DFT results

K4PtNiH4 in P4/mmm was studied in PBEsol, where its incompressibility equals 19 GPa.